amorphous SiO2 with 4.1 OH per nm², reaction O-H* + HfI4 → O-HfI3* + HI at a full inhibitor layer of acetic acid (bound by AcOH + OH* → C2H3O2* + H2O; 3.4 per nm²), less one molecule per cell,, 1.45 nm² cell | optB88-vdW//r2SCAN+rVV10 (remark: not checked against measurements; an unconfirmed saddle; one patch of a glass that a learned potential made; the slab has a lower form) | apparent barrier (transition state vs. separated reactants): -0.90 eV | surface reaction barrier starting from the adsorbed state: 0.47 eV | TS energy on the inhibited surface relative to that on the uninhibited surface, each at its best site: -0.04 eV